Relaxed structures from a DFT study of these cases:
- bulk wurtzite Al0.86Sc0.14N; ordered alloy with zigzag chains of the rarer cation, stress-free
- bulk fcc Al; stress-free
- a shorted capacitor of wurtzite Al0.86Sc0.14N (0001) between Al(111) electrodes; 8 cation planes thick, ordered alloy with zigzag chains of the rarer cation, fcc Al strained to fit the film, abrupt single-domain model

They can include metastable forms, forms that only their symmetry keeps from distorting, and reference structures, such as a clean host or a free molecule. Many lattices were held, and may come from another functional. Learned potentials proposed many of the starting structures, and made any amorphous part.

A periodic stack of film and electrode (93 Al, 56 N and 8 Sc atoms), relaxed in r2SCAN+rVV10 with its third lattice vector free:
157
Lattice="8.3742 0 0 -4.2013 7.2682 0 -2.4298 3.1326 32.8626" pbc="T T T"
Al 5.331 1.129 0.003
Al 2.431 2.253 0.024
Al 4.814 4.203 0.008
N -0.6 3.174 1.848
N 1.781 5.265 1.841
N -1.065 6.181 1.826
N 5.336 1.122 1.889
N 2.436 2.338 1.889
N 4.837 4.261 1.891
N 4.035 7.321 1.945
Sc 1.848 0.428 2.38
Al 7.114 1.491 2.438
Al 3.55 5.56 2.435
Al 0.645 6.638 2.449
Al 4.212 2.556 2.459
Al 1.165 3.583 2.453
Al -1.755 4.557 2.453
N 7.058 1.591 4.325
N 3.529 5.453 4.324
N 0.645 6.648 4.349
N 4.194 2.521 4.351
N 1.145 3.536 4.352
N -1.79 4.613 4.35
N 1.936 0.457 4.516
Al 5.336 1.138 4.926
Al 2.424 2.241 4.938
Al -0.633 3.225 4.938
Al 4.806 4.213 4.927
Al 1.769 5.228 4.94
Al -1.119 6.283 4.949
Sc -4.261 7.338 4.907
N 5.335 1.134 6.83
N 2.448 2.346 6.822
N -0.602 3.171 6.836
N 4.834 4.258 6.83
N 1.792 5.265 6.832
N -1.062 6.19 6.828
N -4.334 7.322 7.036
Al 7.095 1.507 7.441
Al 4.214 2.56 7.418
Al 1.17 3.579 7.42
Al -1.762 4.558 7.423
Al 3.555 5.534 7.44
Al 0.656 6.647 7.42
Sc -2.326 7.718 7.382
N 7.038 1.605 9.318
N 4.194 2.521 9.312
N 1.142 3.533 9.32
N -1.794 4.614 9.32
N 3.528 5.429 9.318
N 0.654 6.653 9.321
N -2.254 7.734 9.519
Sc -4.271 7.337 9.841
Al 5.324 1.141 9.915
Al 2.43 2.258 9.917
Al -0.634 3.231 9.917
Al 4.812 4.203 9.914
Al 1.766 5.225 9.922
Al -1.11 6.276 9.92
N 5.323 1.137 11.817
N 2.457 2.369 11.795
N -0.599 3.175 11.815
N 4.841 4.254 11.815
N 1.786 5.268 11.815
N -1.053 6.176 11.796
N -4.348 7.322 11.974
Sc -2.328 7.719 12.279
Al 7.094 1.507 12.404
Al 4.212 2.565 12.417
Al 1.171 3.58 12.407
Al -1.758 4.56 12.412
Al 3.556 5.539 12.402
Al 0.65 6.649 12.409
N 7.045 1.609 14.283
N 4.196 2.523 14.314
N 1.147 3.53 14.311
N -1.795 4.62 14.317
N 3.536 5.434 14.283
N 0.651 6.656 14.315
N -2.236 7.739 14.379
Sc -4.227 7.349 14.775
Al 2.423 2.219 14.89
Al -0.635 3.231 14.891
Al 4.806 4.21 14.897
Al 1.777 5.229 14.881
Al -1.133 6.31 14.895
Al 1.141 8.413 14.891
N 2.432 2.309 16.775
N -0.603 3.176 16.807
N 4.82 4.253 16.823
N 1.792 5.272 16.781
N -1.1 6.222 16.782
N 1.148 8.41 16.811
N -4.325 7.327 16.858
Al 4.189 2.539 17.407
Al 1.181 3.578 17.366
Al -1.763 4.578 17.404
Al 3.56 5.587 17.384
Al 0.636 6.652 17.365
Al 2.941 8.743 17.406
Sc -2.384 7.713 17.517
Al 4.542 3.833 19.994
Al -1.048 3.887 20.042
Al -0.981 8.715 20.044
Al 1.812 8.72 20.031
Al 1.739 3.852 20.052
Al -2.45 6.254 20.101
Al 0.375 6.302 20.062
Al 3.157 6.264 20.052
Al -3.834 8.707 20.061
Al 3.185 3.065 22.323
Al 5.955 3.048 22.384
Al 0.372 3.071 22.368
Al -1.024 5.473 22.371
Al 1.76 5.487 22.381
Al 4.536 5.46 22.358
Al -2.415 7.903 22.395
Al 0.371 7.896 22.372
Al 3.13 7.918 22.354
Al -3.862 7.088 24.605
Al -2.4 9.586 24.629
Al -2.426 4.698 24.685
Al 0.395 4.694 24.737
Al 3.163 4.704 24.724
Al 1.739 7.112 24.748
Al -5.202 9.532 24.71
Al 0.36 9.525 24.694
Al -1.032 7.105 24.754
Al -2.69 8.052 26.759
Al 4.499 3.834 26.975
Al -1.04 3.974 26.969
Al 1.805 8.722 27.038
Al 1.756 3.776 27.109
Al 3.292 6.328 27.086
Al 0.419 6.316 27.205
Al -2.56 5.949 28.403
Al -0.686 8.656 28.459
Al -4.055 9.338 28.616
Al 5.956 3.176 29.151
Al 4.307 4.792 30.338
Al -0.915 6.53 30.344
Al -4.484 7.453 30.323
Al -1.895 10.143 30.299
Al 1.75 5.624 30.423
Al 1.211 8.235 30.353
Al -0.279 3.874 30.489
N 4.599 4.744 32.22
N -1.274 6.66 32.231
N -4.233 7.739 32.217
N 1.099 8.544 32.225
N -1.787 9.79 32.205
N -0.445 3.613 32.392
N 1.768 5.649 32.362
Sc 5.903 3.204 32.632
Al -3.056 6.365 32.807
Al -0.672 8.369 32.802
Al -3.547 9.405 32.803
